First-principles data

Si0.5Ge0.5(100)-(2×1), with one H on each dimer atom, reaction SiH4 → SiH3* + H* (opening one of the surface's Si-Ge bonds), 1.22 nm² cell | r²SCAN+rVV10 (remark: one random arrangement of the alloy) | Si–Ge separation at the saddle point for the bond that forms: 3.33 Å | H–Si separation at the saddle point for the bond that forms: 1.72 Å | Si–H separation at the saddle point for the bond that breaks: 1.55 Å | Ge–Si separation at the saddle point for the bond that breaks: 3.48 Å | TS imaginary frequency (lower bound): 155 cm^-1